Relaxed structures from a DFT study of interstitial Zn near the interface of amorphous SiO2 on amorphous InGaZnO4 (model 2)

They can include metastable forms and reference structures, such as a clean host or a free molecule. Learned potentials proposed many of the starting structures, and made any amorphous part.

A periodic cell (Ga20In20O150Si35Zn21), relaxed in r2SCAN:
246
Lattice="11 0 0 0 11 0 0 0 26.7144" pbc="T T T"
O 4.779 3.196 0.005
In 0.02 9.051 0.05
In 8.467 5.842 0.135
O 3.534 9.069 0.111
O 7.023 1.492 0.218
Zn 9.057 1.186 0.251
Zn 10.772 3.529 0.631
O 7.259 4.005 0.587
O 6.726 6.941 0.73
O 6.82 9.513 0.901
Zn 5.923 0.199 0.995
O 9.776 10.56 0.992
Ga 2.572 10.529 1.087
Zn 2.695 7.575 1.22
O 9.745 7.811 1.264
O 3.985 6.251 1.679
O 4.251 0.054 1.786
O 9.577 2.433 1.802
Zn 2.391 2.559 1.753
O 1.468 9.184 1.793
O 1.056 4.08 2.041
O 1.654 0.854 2.147
O 9.124 5.355 2.118
In 8.515 9.264 2.255
Zn 10.737 6.598 2.362
Zn 10.6 0.749 2.452
In 7.94 3.476 2.608
In 5.754 6.673 2.577
O 1.522 6.856 2.935
O 3.559 3.34 3.002
In 2.866 5.264 3.182
O 6.643 2.056 3.395
O 7.5 7.681 3.43
Ga 4.607 10.291 3.467
O 8.973 10.869 3.527
Ga 1.669 8.613 3.619
O 6.794 5.112 3.668
O 3.577 8.778 3.671
O 6.413 10.248 3.745
In 0.096 3.622 3.831
Ga 8.522 6.03 3.851
Zn 4.864 2.437 4.058
Zn 1.967 0.837 4.23
O 0.207 1.646 4.258
Ga 7.413 0.716 4.433
O 9.183 4.117 4.424
O 4.482 6.295 4.398
O 10.096 6.808 4.41
O 3.909 0.656 4.484
O 0.963 10.034 4.594
O 1.583 4.68 5.077
Zn 6.925 8.728 5.086
Zn 10.091 0.112 5.152
Ga 5.765 5.214 5.358
Ga 3.768 7.765 5.416
O 1.845 7.81 5.533
O 4.605 3.703 5.626
O 8.657 1.407 5.674
O 5.055 9.085 5.925
O 8.371 9.611 6.032
Ga 2.808 3.649 6.107
In 0.25 6.395 6.112
O 6.718 6.827 6.12
O 2.446 1.826 6.242
O 6.185 1.053 6.296
In 9.043 3.341 6.449
Ga 1.137 9.491 6.436
In 4.319 0.16 6.533
O 7.034 4.312 6.468
O 0.014 10.969 6.9
O 4.084 6.702 6.98
O 9.569 5.391 7.107
Zn 7.877 0.504 7.309
Ga 0.943 1.478 7.307
O 10.978 3.046 7.259
Ga 7.777 5.898 7.35
O 2.726 9.931 7.253
Zn 6.153 2.774 7.364
O 10.893 8.343 7.415
Zn 5.612 7.86 7.459
Ga 9.086 8.891 7.52
O 2.776 4.162 7.897
O 1.19 6.21 8.11
O 8.041 2.404 8.164
Ga 3.085 6.046 8.328
O 8.246 7.505 8.418
Zn 0.666 4.357 8.478
O 4.428 0.698 8.646
O 8.428 10.213 8.707
O 1.71 1.419 8.98
Zn 3.338 2.575 8.969
O 5.447 8.86 9.013
O 5.382 3.102 9.145
O 7.239 5.32 9.081
Ga 0.681 7.82 9.212
In 3.535 9.803 9.18
O 2.632 7.804 9.55
O 4.275 5.824 9.766
Ga 8.581 2.762 9.873
Ga 8.795 6.144 9.884
Zn 9.926 10.599 9.94
O 9.937 1.531 10.018
Ga 5.729 4.713 9.968
O 0.582 9.581 9.983
In 7.162 9.022 10.139
O 0.976 3.843 10.33
O 10.408 7.04 10.282
Ga 0.66 2.003 10.353
In 5.174 1.36 10.569
O 9.22 4.392 10.577
O 3.531 2.752 11.018
O 7.361 2.072 11.138
Ga 3.643 7.105 11.072
O 3.491 10.681 11.099
O 7.948 7.223 11.179
O 6.13 10.589 11.323
O 8.824 9.784 11.424
Ga 2.318 4.013 11.627
O 6.097 4.766 11.823
O 5.264 7.817 11.762
In 1.549 10.126 11.778
O 0.842 1.084 11.899
O 2.844 5.735 12.078
Zn 10.334 4.674 12.172
In 9.704 7.982 12.299
In 7.733 0.342 12.442
O 2.721 8.369 12.353
In 4.528 9.599 12.608
Zn 7.16 3.337 12.677
In 6.714 6.601 12.71
O 1.004 3.817 12.997
O 10.811 6.347 13.012
Zn 1.614 6.939 13.155
O 0.206 9.17 13.257
O 6.331 1.748 13.535
O 8.628 4.244 13.578
In 4.371 4.412 13.578
In 1.01 1.793 13.843
O 8.218 7.535 13.906
O 1.986 10.874 13.964
O 5.381 10.411 14.22
O 8.414 10.747 14.209
O 10.121 2.258 14.426
O 5.538 6.168 14.367
Si 0.883 9.859 14.583
Si 5.525 0.928 14.707
Zn 1.023 4.713 14.828
O 4.047 1.586 14.943
Si 9.229 3.472 14.887
O 2.029 6.312 15.127
O 1.91 3.023 15.344
O 3.962 8.055 15.4
O 10.833 10.788 15.37
Si 8.136 7.762 15.52
Si 9.236 10.527 15.538
Si 5.285 7.15 15.642
O 1.458 8.795 15.623
O 10.183 4.544 15.844
O 8.034 2.959 15.853
O 6.58 8.069 15.882
Si 3.295 2.532 16.006
Si 2.491 7.621 15.972
O 9.089 8.965 15.992
O 6.257 1.064 16.157
O 4.308 3.77 16.313
O 8.535 6.444 16.388
O 8.771 0.497 16.741
Si 7.643 1.639 16.743
O 4.959 6.239 16.924
Si 9.548 5.439 17.128
O 2.9 1.77 17.352
Si 4.845 4.744 17.485
O 2.562 7.51 17.574
O 6.291 4.361 18.012
O 10.624 6.242 18.036
O 8.857 4.429 18.167
O 0.644 0.735 18.333
O 7.529 2.123 18.282
Si 1.947 1.696 18.633
Si 7.545 3.672 18.731
O 3.788 4.651 18.686
Si 2.621 7.861 19.148
O 1.404 3.129 19.161
O 9.861 9.716 19.25
O 3.061 9.38 19.469
Si 10.837 10.998 19.537
Si 10.892 6.526 19.639
O 2.912 1.026 19.747
O 1.168 7.5 19.744
O 3.68 6.939 19.928
Si 3.841 5.357 20.147
O 9.93 1.093 20.335
O 7.465 3.813 20.326
O 0.142 5.095 20.378
O 9.713 7.37 20.39
Si 2.603 10.599 20.441
Si 1.262 3.926 20.572
Si 9.304 8.931 20.601
O 1.003 10.49 20.558
O 5.266 5.183 20.822
O 2.647 4.669 20.981
O 7.717 8.99 20.98
Si 6.507 4.418 21.483
O 0.974 2.814 21.717
Si 9.413 0.547 21.78
O 9.856 9.936 21.816
O 7.791 0.502 21.86
O 3.248 10.639 21.896
Si 7.248 9.988 22.207
O 5.887 3.191 22.322
O 5.655 9.87 22.289
O 7.299 5.488 22.361
O 10.062 1.475 22.927
Si 4.412 10.614 22.997
Si 0.479 2.245 23.146
O 9.628 4.998 23.413
O 8.841 7.417 23.38
O 4.934 1.056 23.505
Si 8.28 5.899 23.571
Si 5.337 2.601 23.695
O 7.854 9.74 23.698
O 1.408 1.223 24.02
O 3.975 3.343 24.228
O 0.488 3.479 24.172
O 0.967 5.998 24.283
O 3.827 9.839 24.276
Si 8.893 8.692 24.381
Si 10.8 4.887 24.495
O 6.49 2.848 24.818
O 3.265 7.301 24.825
O 10.332 9.203 24.826
O 7.608 5.67 24.991
Si 4.012 8.652 25.344
Si 2.074 6.362 25.406
O 5.608 8.38 25.433
Si 1.223 1.278 25.649
Si 3.482 3.52 25.755
O 8.183 8.232 25.792
O 2.752 4.946 25.947
O 10.273 4.9 26.05
O 10.809 1.855 26.189
O 2.403 2.354 26.27
O 1.546 10.817 26.255
Si 6.397 2.949 26.438
Si 6.756 8.288 26.539
O 1.32 7.159 26.593

A periodic cell (Ga20In20O150Si35Zn21), relaxed in r2SCAN:
246
Lattice="11 0 0 0 11 0 0 0 26.7144" pbc="T T T"
O 3.518 9.078 0.147
In 10.988 9.061 0.07
Zn 9.033 1.194 0.249
O 6.995 1.517 0.163
In 8.435 5.874 0.154
Zn 10.733 3.553 0.632
O 7.249 4.02 0.563
O 6.704 6.974 0.742
O 6.778 9.547 0.915
Zn 5.908 0.253 1.01
O 9.739 10.567 0.999
Ga 2.545 10.541 1.096
Zn 2.668 7.58 1.239
O 9.704 7.809 1.268
Zn 2.363 2.557 1.744
O 3.954 6.246 1.675
O 4.227 0.08 1.786
O 9.551 2.435 1.805
O 1.434 9.197 1.804
O 1.033 4.077 2.036
O 9.092 5.347 2.132
O 1.619 0.859 2.153
In 8.47 9.259 2.269
Zn 10.688 6.604 2.39
Zn 10.56 0.742 2.463
In 7.902 3.464 2.603
In 5.72 6.663 2.582
O 1.486 6.85 2.932
O 3.55 3.336 2.974
In 2.829 5.248 3.171
O 6.614 2.014 3.366
O 7.47 7.657 3.443
Ga 4.581 10.271 3.443
O 8.944 10.844 3.549
Ga 1.638 8.603 3.626
O 6.755 5.082 3.656
O 3.549 8.76 3.667
O 6.382 10.215 3.749
In 0.055 3.607 3.814
Ga 8.486 6.003 3.872
Zn 4.831 2.406 4.025
Zn 1.931 0.816 4.235
O 0.181 1.635 4.271
O 9.149 4.092 4.436
O 4.449 6.255 4.393
O 10.06 6.788 4.432
O 3.87 0.633 4.471
Ga 7.372 0.697 4.455
O 0.93 10.013 4.617
O 1.55 4.636 5.094
Zn 6.903 8.705 5.091
Zn 10.088 0.092 5.16
Ga 5.73 5.158 5.345
Ga 3.736 7.717 5.41
O 1.82 7.775 5.532
O 4.575 3.645 5.626
O 8.656 1.373 5.681
O 5.03 9.021 5.933
Ga 2.779 3.602 6.12
In 0.234 6.332 6.114
O 6.701 6.765 6.105
O 8.334 9.57 6.085
O 6.194 0.963 6.23
O 2.409 1.78 6.294
O 7.027 4.241 6.435
In 4.303 0.087 6.489
In 9.05 3.284 6.466
Ga 1.116 9.439 6.453
O 10.986 10.913 6.94
O 4.056 6.623 6.964
O 9.543 5.332 7.131
Zn 7.883 0.402 7.299
Zn 6.161 2.684 7.275
Ga 7.744 5.821 7.321
O 2.699 9.885 7.265
Ga 0.92 1.412 7.373
O 10.93 2.965 7.397
Zn 5.593 7.773 7.439
O 10.902 8.279 7.46
Ga 9.102 8.84 7.543
O 2.75 4.092 7.933
O 1.185 6.13 8.122
O 8.04 2.277 8.177
Ga 3.081 6.002 8.343
O 8.276 7.43 8.433
Zn 0.706 4.282 8.524
O 4.427 0.62 8.573
O 8.436 10.127 8.76
Zn 3.389 2.45 8.877
O 5.432 3.023 9.046
O 5.433 8.684 9.044
O 1.673 1.425 9.071
O 7.17 5.289 9.062
Ga 0.715 7.724 9.234
In 3.579 9.707 9.158
O 2.654 7.715 9.581
O 4.252 5.736 9.783
Ga 8.78 6.048 9.786
Ga 8.574 2.634 9.876
Ga 5.694 4.607 9.942
Zn 9.919 10.493 9.987
In 7.181 8.826 10.146
O 0.536 9.431 10.101
O 9.926 1.425 10.185
O 10.506 6.772 10.299
O 9.236 4.294 10.446
In 5.26 1.276 10.453
Ga 0.643 1.952 10.47
O 0.999 3.839 10.59
O 3.701 2.699 10.91
Ga 3.818 7.1 11.088
O 3.567 10.647 11.069
O 7.351 2.027 11.244
O 8.067 7.068 11.18
O 6.218 10.493 11.18
Ga 2.603 3.972 11.546
O 8.872 9.625 11.509
Zn 10.659 4.949 11.607
O 5.961 4.695 11.84
O 5.447 7.8 11.827
In 1.651 10.092 11.77
O 0.926 1.086 12.032
O 3.158 5.666 12.194
In 9.855 7.861 12.265
In 7.76 0.192 12.374
O 2.866 8.331 12.354
Zn 7.258 3.367 12.626
In 4.68 9.664 12.606
In 6.871 6.426 12.735
O 0.066 6.203 12.957
Zn 1.831 6.91 13.195
O 0.308 9.123 13.285
O 2.455 3.553 13.385
In 4.447 4.402 13.579
O 8.341 4.66 13.563
O 5.77 0.121 13.793
O 8.344 7.497 13.847
In 1.244 1.805 13.929
O 5.79 2.787 13.861
O 2.216 10.776 13.944
O 8.789 0.789 13.987
O 10.663 3.419 14.029
O 5.472 6.099 14.338
Si 1.015 9.876 14.547
Si 5.525 1.424 14.736
Si 9.326 4.061 14.711
Zn 1.094 4.636 14.832
O 0.013 0.039 15.146
O 2.008 6.317 15.199
Si 9.374 10.994 15.242
O 3.979 1.57 15.252
Si 8.116 8.078 15.334
O 3.922 8.051 15.4
O 8.899 9.469 15.38
O 6.501 8.226 15.53
Si 5.277 7.176 15.553
O 1.677 2.866 15.731
O 8.413 3.119 15.652
O 1.413 8.849 15.714
O 10.009 5.118 15.828
Si 2.452 7.65 16.021
O 6.471 1.419 16.061
Si 3.19 2.607 16.213
O 4.058 4.024 16.171
O 8.984 0.727 16.615
Si 7.91 1.925 16.613
O 8.619 7.164 16.559
O 5.194 6.311 16.913
Si 9.423 5.904 17.155
Si 4.747 4.849 17.424
O 2.607 7.577 17.617
O 3.115 2.022 17.69
O 6.019 4.068 17.965
O 8.452 4.989 18.046
O 10.592 6.403 18.149
O 7.897 2.403 18.15
O 0.725 0.87 18.411
O 3.677 4.936 18.613
Si 7.465 3.869 18.651
Si 1.986 1.853 18.822
Si 2.631 8.005 19.18
O 1.376 3.279 19.267
O 9.847 9.858 19.266
O 3.037 9.547 19.438
Si 10.847 0.122 19.572
Si 10.897 6.685 19.732
O 1.186 7.644 19.789
O 2.866 1.168 19.994
O 3.7 7.128 19.997
Si 3.831 5.532 20.125
O 7.428 3.927 20.253
O 9.944 1.222 20.366
O 0.143 5.26 20.48
O 9.727 7.531 20.478
Si 2.568 10.671 20.525
Si 9.294 9.084 20.631
O 0.971 10.547 20.601
Si 1.264 4.094 20.666
O 5.283 5.292 20.715
O 2.673 4.83 20.998
O 7.704 9.133 20.986
Si 6.485 4.515 21.438
Si 9.395 0.687 21.807
O 0.989 2.981 21.804
O 9.835 10.079 21.848
O 7.773 0.629 21.892
O 3.201 10.55 21.975
Si 7.243 10.104 22.238
O 5.828 3.306 22.275
O 7.289 5.552 22.341
O 5.654 9.955 22.326
O 10.04 1.617 22.949
Si 4.396 10.671 23.037
Si 0.469 2.353 23.198
O 4.871 1.16 23.427
O 9.606 5.067 23.431
O 8.787 7.489 23.383
Si 8.249 5.962 23.576
Si 5.294 2.693 23.653
O 7.858 9.836 23.719
O 1.388 1.292 24.028
O 3.937 3.424 24.209
O 0.47 3.555 24.255
O 0.932 6.073 24.282
Si 8.867 8.752 24.398
O 3.869 9.954 24.37
Si 10.768 4.966 24.527
O 6.459 2.904 24.771
O 3.222 7.388 24.799
O 10.318 9.231 24.839
O 7.578 5.725 24.993
Si 2.052 6.429 25.396
O 5.582 8.383 25.443
Si 3.997 8.701 25.373
Si 1.212 1.316 25.662
Si 3.457 3.581 25.745
O 8.153 8.294 25.803
O 2.736 5.013 25.929
O 10.245 4.969 26.08
O 10.789 1.875 26.199
O 2.384 2.408 26.268
O 1.544 10.853 26.252
Si 6.378 2.984 26.398
O 1.3 7.207 26.593
Si 6.727 8.322 26.554
O 4.765 3.244 26.688

A periodic cell (Ga20In20O150Si35Zn21, charge +2), relaxed in HSE06:
246
Lattice="11 0 0 0 11 0 0 0 26.7144" pbc="T T T"
In 10.992 9.03 0.03
O 6.941 1.446 0.122
In 8.356 5.75 0.072
O 3.521 9.065 0.122
Zn 8.998 1.147 0.184
O 7.218 3.937 0.534
Zn 10.699 3.514 0.607
O 6.716 6.908 0.739
Zn 5.843 0.13 0.874
O 6.777 9.463 0.906
O 9.732 10.534 0.941
Ga 2.536 10.524 1.076
Zn 2.689 7.571 1.214
O 9.77 7.811 1.29
Zn 2.339 2.574 1.697
O 3.974 6.255 1.718
O 4.217 0.04 1.783
O 9.508 2.385 1.767
O 1.459 9.178 1.807
O 0.979 4.077 2.034
O 1.613 0.858 2.135
O 9.051 5.33 2.081
In 8.507 9.201 2.195
Zn 10.736 6.519 2.299
Zn 10.563 0.725 2.38
In 7.902 3.45 2.561
In 5.746 6.643 2.585
O 3.473 3.317 3.011
O 1.499 6.821 2.954
In 2.859 5.253 3.189
O 6.617 2.032 3.367
O 7.47 7.643 3.442
Ga 4.559 10.275 3.45
O 8.971 10.775 3.481
Ga 1.646 8.583 3.614
O 6.774 5.074 3.668
O 3.541 8.766 3.726
In 0.088 3.576 3.819
Ga 8.505 5.997 3.809
O 6.353 10.205 3.776
Zn 4.816 2.394 4.01
Zn 1.918 0.782 4.177
Ga 7.437 0.646 4.268
O 0.176 1.613 4.275
O 9.169 4.039 4.386
O 4.457 6.253 4.426
O 10.079 6.705 4.422
O 3.848 0.623 4.493
O 0.923 9.983 4.625
Zn 10.1 0.062 5.124
O 1.549 4.613 5.122
Zn 6.867 8.683 5.083
Ga 5.746 5.138 5.336
Ga 3.732 7.709 5.445
O 1.808 7.764 5.547
O 8.581 1.28 5.602
O 4.585 3.647 5.596
O 5.031 9.002 5.978
Ga 2.801 3.589 6.142
In 0.297 6.308 6.055
O 8.332 9.505 6.059
O 6.661 6.703 6.18
In 8.987 3.196 6.337
O 6.105 0.955 6.385
O 2.414 1.775 6.359
O 7.042 4.194 6.449
In 4.252 0.085 6.519
Ga 1.114 9.441 6.454
O 10.985 10.917 6.948
O 3.978 6.67 7.042
O 9.558 5.313 7.12
Zn 7.81 0.319 7.21
Zn 6.144 2.666 7.322
O 10.85 2.973 7.301
Ga 7.73 5.746 7.348
O 2.698 9.843 7.286
Ga 0.873 1.46 7.358
Zn 5.55 7.753 7.487
O 10.911 8.273 7.475
Ga 9.097 8.773 7.497
O 2.876 4.047 7.925
O 8.1 2.228 8.112
O 1.143 6.062 8.161
Ga 3.047 5.871 8.364
O 8.255 7.397 8.411
Zn 10.969 4.498 8.458
O 4.298 0.609 8.646
O 8.475 10.102 8.702
Zn 3.258 2.403 8.905
O 1.487 1.447 9.107
O 5.516 2.971 9.128
O 7.192 5.23 9.13
O 5.471 8.744 9.074
Ga 0.758 7.724 9.215
In 3.553 9.655 9.175
O 2.662 7.683 9.625
Zn 10.091 10.467 9.721
Ga 8.573 2.72 9.766
O 4.244 5.713 9.826
Ga 8.756 6.139 9.78
O 9.532 4.347 10.038
Ga 5.673 4.57 9.998
O 0.708 9.492 10.017
In 7.209 8.912 10.146
O 10.484 6.87 10.289
In 5.249 1.251 10.436
O 9.791 1.381 10.369
Ga 0.559 1.975 10.56
O 1.019 3.779 10.805
O 3.7 2.636 10.877
Ga 3.782 7.052 11.145
O 3.622 10.573 11.094
O 7.398 2.226 11.174
O 8.022 7.096 11.181
O 6.38 10.642 11.229
O 8.996 9.595 11.32
Zn 10.773 5.067 11.515
Ga 2.651 3.876 11.636
In 1.684 10.095 11.802
In 8.24 0.416 11.927
O 5.913 4.702 11.895
O 5.418 7.817 11.852
O 0.9 1.061 12.077
O 3.141 5.608 12.256
In 9.812 7.888 12.292
O 2.862 8.305 12.387
In 4.719 9.644 12.618
Zn 7.14 3.334 12.732
In 6.826 6.42 12.731
O 0.017 6.279 12.916
Zn 1.811 6.873 13.246
O 0.282 9.146 13.235
O 2.585 3.413 13.431
O 8.35 4.636 13.492
In 4.408 4.379 13.743
O 8.678 0.724 13.849
O 5.654 2.675 13.825
O 8.282 7.493 13.813
O 2.175 10.772 13.949
O 5.467 10.973 13.934
In 1.256 1.813 13.973
O 10.662 3.413 14.076
O 5.452 6.075 14.354
Si 0.959 9.884 14.525
Si 9.286 4.033 14.678
Si 5.371 1.333 14.754
O 10.935 0.055 15.057
Si 9.291 10.988 15.127
Zn 0.926 4.651 15.181
O 1.93 6.309 15.234
O 3.861 1.58 15.322
Si 8.068 8.079 15.307
O 8.876 9.451 15.306
O 3.87 8.005 15.366
O 6.455 8.219 15.499
O 8.303 3.104 15.552
Si 5.239 7.168 15.564
O 1.357 8.842 15.674
O 1.612 2.89 15.792
O 9.947 5.08 15.839
O 6.38 1.394 16.025
Si 2.403 7.66 16.026
O 3.994 4.061 16.161
Si 3.127 2.638 16.278
O 8.897 0.731 16.485
Si 7.819 1.914 16.542
O 8.585 7.154 16.51
O 5.172 6.311 16.92
Si 9.346 5.899 17.162
Si 4.7 4.862 17.44
O 2.582 7.609 17.607
O 3.082 2.093 17.758
O 5.948 4.024 17.93
O 8.346 4.991 18.007
O 7.857 2.397 18.072
O 10.524 6.372 18.144
O 0.7 0.89 18.433
Si 7.397 3.838 18.615
O 3.629 4.964 18.614
Si 1.946 1.87 18.878
Si 2.595 8.019 19.18
O 9.818 9.876 19.25
O 1.329 3.293 19.303
O 2.994 9.559 19.428
Si 10.817 0.129 19.583
Si 10.852 6.687 19.725
O 1.144 7.637 19.746
O 2.83 1.169 20.032
O 3.662 7.143 19.996
Si 3.79 5.55 20.136
O 7.359 3.879 20.208
O 9.91 1.224 20.375
O 9.688 7.544 20.447
O 0.102 5.277 20.488
Si 2.533 10.663 20.535
Si 9.259 9.096 20.606
O 0.936 10.545 20.606
Si 1.223 4.119 20.693
O 5.246 5.29 20.699
O 2.633 4.856 21.008
O 7.675 9.141 20.961
Si 6.446 4.493 21.404
Si 9.367 0.679 21.812
O 0.953 3.011 21.83
O 9.801 10.073 21.832
O 7.75 0.618 21.918
O 3.171 10.5 21.975
Si 7.227 10.087 22.232
O 5.789 3.299 22.255
O 7.294 5.516 22.275
O 5.64 9.94 22.313
O 10.022 1.601 22.955
Si 4.379 10.644 23.015
Si 0.44 2.347 23.204
O 4.823 1.143 23.391
O 9.584 5.035 23.429
O 8.766 7.444 23.361
Si 8.222 5.923 23.529
Si 5.256 2.667 23.618
O 7.838 9.787 23.711
O 1.369 1.284 24.021
O 3.909 3.402 24.189
O 0.436 3.528 24.284
O 0.908 6.046 24.29
Si 8.85 8.701 24.375
O 3.891 9.93 24.365
Si 10.742 4.945 24.523
O 6.417 2.853 24.745
O 3.199 7.37 24.78
O 10.297 9.178 24.824
O 7.514 5.675 24.926
Si 3.992 8.669 25.349
Si 2.042 6.405 25.381
O 5.568 8.315 25.448
Si 1.196 1.3 25.647
Si 3.438 3.563 25.719
O 8.15 8.221 25.788
O 2.739 5 25.922
O 10.207 4.952 26.075
O 10.777 1.841 26.199
O 1.538 10.842 26.244
O 2.357 2.404 26.265
Si 6.333 2.912 26.363
Si 6.727 8.245 26.533
O 1.309 7.18 26.594
O 4.733 3.203 26.67

A periodic cell (Ga20In20O150Si35Zn21, charge +2), relaxed in HSE06:
246
Lattice="11 0 0 0 11 0 0 0 26.7144" pbc="T T T"
In 10.987 9.035 0.04
O 6.939 1.439 0.124
In 8.341 5.736 0.062
O 3.519 9.073 0.118
Zn 8.995 1.153 0.191
O 7.217 3.927 0.531
Zn 10.697 3.52 0.609
O 6.705 6.898 0.733
Zn 5.843 0.12 0.877
O 6.78 9.457 0.905
O 9.73 10.544 0.95
Ga 2.532 10.53 1.078
Zn 2.686 7.579 1.212
O 9.77 7.83 1.31
Zn 2.336 2.58 1.701
O 3.969 6.262 1.717
O 4.213 0.045 1.782
O 9.505 2.395 1.771
O 1.458 9.181 1.806
O 0.976 4.083 2.033
O 1.61 0.864 2.138
O 9.045 5.336 2.082
In 8.503 9.218 2.211
Zn 10.728 6.523 2.302
Zn 10.557 0.737 2.39
In 7.9 3.454 2.572
In 5.742 6.646 2.585
O 3.467 3.326 3.016
O 1.49 6.825 2.954
In 2.853 5.262 3.188
O 6.612 2.045 3.382
O 7.465 7.648 3.442
Ga 4.554 10.282 3.45
O 8.957 10.797 3.492
Ga 1.638 8.586 3.615
O 6.771 5.079 3.669
O 3.534 8.773 3.724
In 0.084 3.591 3.819
Ga 8.5 6.003 3.815
O 6.348 10.216 3.772
Zn 4.81 2.406 4.015
Zn 1.913 0.794 4.183
Ga 7.42 0.661 4.302
O 0.175 1.629 4.279
O 9.17 4.049 4.404
O 4.454 6.258 4.423
O 10.07 6.706 4.444
O 3.843 0.631 4.493
O 0.915 9.992 4.619
Zn 10.097 0.078 5.127
O 1.539 4.622 5.131
Zn 6.86 8.69 5.078
Ga 5.745 5.145 5.339
Ga 3.724 7.715 5.439
O 1.801 7.768 5.544
O 8.591 1.302 5.617
O 4.581 3.655 5.607
O 5.029 9.006 5.971
Ga 2.794 3.605 6.149
In 0.287 6.308 6.08
O 8.324 9.513 6.05
O 6.657 6.704 6.181
O 6.117 0.957 6.356
O 2.402 1.793 6.357
In 9.002 3.215 6.367
O 7.045 4.2 6.449
Ga 1.107 9.45 6.446
In 4.262 0.083 6.51
O 10.986 10.931 6.948
O 3.972 6.674 7.031
Zn 7.821 0.331 7.213
O 9.556 5.314 7.185
Zn 6.142 2.67 7.309
O 2.696 9.853 7.269
Ga 0.874 1.472 7.369
O 10.839 2.982 7.387
Ga 7.722 5.75 7.36
Zn 5.544 7.757 7.482
O 10.899 8.277 7.451
Ga 9.082 8.766 7.486
O 2.863 4.062 7.934
O 8.083 2.235 8.123
O 1.134 6.068 8.172
Ga 3.041 5.89 8.361
O 8.22 7.408 8.411
O 4.308 0.614 8.631
Zn 10.984 4.504 8.566
O 8.473 10.107 8.688
Zn 3.271 2.416 8.897
O 1.512 1.44 9.11
O 5.492 2.978 9.113
O 7.215 5.208 9.136
O 5.455 8.749 9.068
Ga 0.745 7.737 9.202
In 3.539 9.667 9.16
O 2.657 7.688 9.605
Zn 10.088 10.456 9.709
Ga 8.562 2.723 9.775
O 4.259 5.732 9.807
Ga 8.785 6.135 9.789
Ga 5.675 4.577 9.981
O 0.734 9.524 9.972
In 7.213 8.903 10.113
O 9.499 4.336 10.163
O 10.437 6.97 10.252
In 5.244 1.254 10.429
O 9.781 1.374 10.37
Ga 0.559 1.941 10.552
O 3.687 2.653 10.881
O 0.942 3.749 10.859
Ga 3.772 7.061 11.12
O 3.616 10.585 11.082
O 7.371 2.205 11.165
O 7.992 7.095 11.159
O 6.371 10.628 11.216
O 9.001 9.585 11.3
Ga 2.605 3.889 11.61
O 5.396 7.821 11.847
In 1.679 10.068 11.778
In 8.233 0.396 11.907
O 5.905 4.705 11.886
Zn 10.55 4.694 11.912
O 0.894 1.026 12.072
O 3.133 5.607 12.225
In 9.823 7.845 12.227
O 2.847 8.296 12.361
In 4.719 9.654 12.595
Zn 7.122 3.329 12.709
In 6.799 6.444 12.703
O 10.997 6.235 12.903
Zn 1.778 6.863 13.193
O 0.288 9.104 13.216
O 2.563 3.436 13.42
O 8.4 4.612 13.417
In 4.401 4.394 13.684
O 8.68 0.709 13.826
O 5.642 2.689 13.812
O 8.287 7.466 13.783
In 1.33 1.766 13.944
O 10.673 3.46 13.929
O 2.188 10.735 13.934
O 5.456 10.985 13.916
O 5.459 6.063 14.343
Si 0.958 9.852 14.502
Si 9.305 4.023 14.637
Si 5.359 1.344 14.734
O 10.941 0.034 15.025
Zn 0.967 4.648 15.109
Si 9.296 10.966 15.097
O 1.95 6.305 15.195
O 3.841 1.589 15.294
Si 8.086 8.053 15.275
O 8.888 9.429 15.277
O 3.885 8.003 15.355
O 8.334 3.072 15.492
O 6.476 8.195 15.491
Si 5.248 7.156 15.554
O 1.36 8.826 15.662
O 1.583 2.874 15.754
O 9.973 5.035 15.812
O 6.373 1.409 16
Si 2.415 7.648 16.002
O 3.965 4.062 16.151
Si 3.102 2.642 16.257
O 8.892 0.707 16.454
Si 7.827 1.901 16.505
O 8.622 7.124 16.467
O 5.171 6.297 16.908
Si 9.365 5.869 17.134
Si 4.691 4.849 17.425
O 2.588 7.586 17.585
O 3.053 2.084 17.73
O 5.943 4.004 17.898
O 7.87 2.395 18.03
O 8.341 4.976 17.966
O 10.531 6.336 18.13
O 0.684 0.881 18.423
Si 7.393 3.826 18.584
O 3.632 4.947 18.61
Si 1.933 1.858 18.865
Si 2.596 8.002 19.157
O 9.809 9.865 19.244
O 1.325 3.28 19.3
O 2.993 9.542 19.405
Si 10.811 0.116 19.577
Si 10.853 6.669 19.71
O 1.143 7.622 19.719
O 2.829 1.152 20.006
O 3.659 7.13 19.981
Si 3.792 5.538 20.129
O 7.352 3.867 20.178
O 9.911 1.211 20.375
O 9.689 7.53 20.428
O 0.105 5.266 20.484
Si 2.534 10.646 20.514
Si 9.259 9.081 20.601
O 0.938 10.527 20.588
Si 1.224 4.107 20.69
O 5.249 5.282 20.692
O 2.635 4.843 21.001
O 7.677 9.123 20.964
Si 6.452 4.481 21.387
Si 9.371 0.664 21.813
O 0.955 3.001 21.828
O 9.807 10.057 21.826
O 7.754 0.601 21.919
O 3.177 10.488 21.953
O 5.799 3.292 22.249
Si 7.229 10.071 22.234
O 7.311 5.502 22.251
O 5.642 9.929 22.313
O 10.025 1.588 22.953
Si 4.377 10.637 23.002
Si 0.44 2.34 23.204
O 4.816 1.139 23.37
O 9.59 5.025 23.421
O 8.77 7.432 23.358
Si 8.225 5.909 23.517
Si 5.256 2.66 23.611
O 7.84 9.771 23.712
O 1.369 1.279 24.024
O 3.912 3.398 24.184
O 0.438 3.524 24.282
O 0.908 6.043 24.291
Si 8.851 8.685 24.378
O 3.883 9.928 24.353
Si 10.742 4.941 24.521
O 6.415 2.836 24.742
O 3.199 7.369 24.782
O 10.295 9.167 24.831
O 7.508 5.656 24.909
Si 3.99 8.672 25.346
Si 2.042 6.404 25.383
O 5.567 8.323 25.446
Si 1.193 1.302 25.65
Si 3.439 3.56 25.714
O 8.149 8.197 25.788
O 2.741 4.998 25.918
O 10.199 4.951 26.07
O 10.774 1.846 26.2
O 1.531 10.844 26.248
O 2.356 2.405 26.263
Si 6.331 2.902 26.361
Si 6.726 8.239 26.532
O 1.307 7.178 26.595
O 4.733 3.2 26.666
